La3Cu2Al3 (P21/m), Zn substituting for Cu, 1 in 8 | r²SCAN | lattice constant a 4.676 Å | lattice constant b 15.24 Å | lattice constant c 5.714 Å | mean distance from the doped site to its 4 nearest neighbours 2.700 Å | change in volume per atom 0.996 %
tetragonal In4CuAg3Te8 (P-4, No. 81), Ge dopant on an In site (site 2 of 3), sublattice concentration 1/8 | r²SCAN | lattice constant a 6.426 Å | lattice constant c 12.78 Å | mean distance from the doped site to its 4 nearest neighbours 2.769 Å | change in volume per atom -0.415 %
hexagonal Ga4Zr5 (P63/mcm, No. 193), Hf dopant on a Zr site (14-fold site), sublattice concentration 1/20 | r²SCAN | lattice constant a 8.378 Å | lattice constant c 5.741 Å | mean distance from the doped site to its 14 nearest neighbours 3.139 Å | change in volume per atom -0.120 %
indium(II) telluride-II, I dopant on a Te site, sublattice concentration 1/16 | r²SCAN | lattice constant a 6.265 Å | mean distance from the doped site to its 6 nearest neighbours 3.251 Å | change in volume per atom 1.652 %
CdZnTe2 (C2), Al substituting for Cd (site 2 of 3), 1 in 9 | r²SCAN | lattice constant a 6.339 Å | lattice constant b 19.00 Å | lattice constant c 6.326 Å | mean distance from the doped site to its 4 nearest neighbours 2.670 Å | change in volume per atom -0.072 %
tetragonal RhRu3Y2Si4 (P-4m2, No. 115) | r²SCAN | lattice constant a 4.132 Å | lattice constant c 9.651 Å
1T-TaS2 (P-3m1), Na substituting for Ta, 11.1% Na | r²SCAN+rVV10 | lattice constant a 3.443 Å | lattice constant c 5.873 Å | mean distance from the doped site to its 6 nearest neighbours 2.626 Å | change in volume per atom 3.252 %
Zr3O (R-3c), Pb substituting for Zr, 1 in 24 | r²SCAN | lattice constant a 5.658 Å | lattice constant c 15.60 Å | mean distance from the doped site to its 2 nearest neighbours 2.717 Å | change in volume per atom 0.636 %
monoclinic Zn3Hg3SeTe5 (Pm, No. 6) | r²SCAN | lattice constant a 6.276 Å | lattice constant b 4.430 Å | lattice constant c 13.28 Å
rhombohedral IrSr6Ba8 (R-3, No. 148) | r²SCAN | lattice constant a 11.79 Å | lattice constant c 21.86 Å
KScO2 (P63/mmc) | HSE | lattice constant a 3.212 Å | lattice constant c 12.22 Å | density 3.529 g/cm³ | mean distance to the nearest neighbour 2.287 Å | shortest distance between two atoms 2.147 Å [measured: KScO2 (α-NaFeO2 type, R-3m): density 3.46 g/cm³ (powder)]
Ba2CuGa7 (Cmm2) | r²SCAN | lattice constant a 6.342 Å | lattice constant b 6.348 Å | lattice constant c 10.84 Å